1. (C<sub>2</sub>H<sub>6</sub>)(CH<sub>4</sub>)(HCl)<sub>2</sub>(PBrF<sub>2</sub>) in P1, no. 1, (21-1) surface plane: r2SCAN+rVV10 surface energy 0.07 J/m²
2. AgAlBeMgTe<sub>4</sub> in I-4, no. 82, carriers: holes: a model fitted to full electron-phonon transport (PBEsol, on bands fitted to HSE06's, with spin-orbit coupling) best power factor with holes, as a mean over directions, by a model fitted to full matrix elements 12 μW/(cm K²)
3. KO<sub>6</sub>VW in P2<sub>1</sub>2<sub>1</sub>2<sub>1</sub>, no. 19: DD-r2SCANH with spin-orbit coupling excess of the least direct gap over the band gap by DD-r2SCANH 0.03 eV
4. thortveitite (Sc2Si2O7) in C2/m: r²SCAN electronic permittivity 3.33, lowest optical vibration at Γ 139 cm⁻¹, highest vibration at Γ, with the longitudinal shift 1226 cm⁻¹
5. Ag<sub>4</sub>AsS<sub>6</sub>Sb in Cm, no. 8: r²SCAN density 4.90 g/cm³, cohesive energy 3.03 eV/atom
6. perovskite FeO<sub>3</sub>Sr: r²SCAN least plasma energy over polarisations 3.73 eV, ratio of the second-greatest to the greatest of the three principal plasma energies 1, share of sunlight that a flat surface absorbs 58 %, transmittance of daylight through a film 10 nm thick 40 %, plasmonic quality −ε1/ε2 at 633 nm 0.00, reflectance at 633 nm 33 %
7. K<sub>3</sub>La<sub>2</sub>O<sub>4</sub>(01-14) slab in P-3m1, no. 164: r²SCAN surface energy 0.35 J/m²
8. IrRh<sub>6</sub>RuV in Fmm2, no. 42: r²SCAN density 13.00 g/cm³, energy above competing phases 35 meV/atom, cohesive energy 5.82 eV/atom, states at Fermi level 0.94 per eV per atom
9. pyrochlore Lu<sub>2</sub>O<sub>7</sub>Sn<sub>2</sub>, temperature: 300, grain: 20: Boltzmann equation in r2SCAN mean lattice thermal conductivity at 300 K by the Boltzmann equation in r2SCAN 2.30 W/(m K), lattice thermal conductivity in its worst direction at 300 K by the Boltzmann equation in r2SCAN 2.30 W/(m K), ratio of the best direction's lattice thermal conductivity to the worst's at 300 K by the Boltzmann equation in r2SCAN 1.00, mean width of the phonons, as a share of their frequency, at 300 K by the Boltzmann equation in r2SCAN 5.60 %, share of the lattice thermal conductivity that is tunnelling between modes at 300 K by the Boltzmann equation in r2SCAN 25.50 %, mean lattice thermal conductivity in r2SCAN at 300 K in grains of 20 nm 1.4 W/(m K)
10. AgInGeTe4 in I-4: HSE computed band gap 1.59 eV
11. Ba<sub>2</sub>NbO<sub>6</sub>V in I4/mmm, no. 139: Boltzmann equation in the hybrid HSE06 share of the lattice thermal conductivity that is tunnelling between modes at 300 K by the Boltzmann equation in HSE06 6.95 %, mean width of the phonons, as a share of their frequency, at 300 K by the Boltzmann equation in HSE06 2.30 %
12. CuTi<sub>2</sub>Zn in Fm-3m, no. 225: r²SCAN net moment 0.42 μB per atom